Computed values

According to PBE+U, tetragonal BaNbMn₄O₈ [#83] has a largest atomic spin magnetic moment of 4.090 μB. According to r2SCAN meta-GGA, tetragonal LiFeWO₄ [#95] has a largest atomic spin magnetic moment of 3.580 μB.